Computed values

Formula; Symmetry; Case; Method; Density of states within about 0.4 eV of the Fermi level [states/eV per atom]
Mg3Au4Sn; Im-3m; Sb substituting for Sn, 1 in 4; r2SCAN meta-GGA; 0.269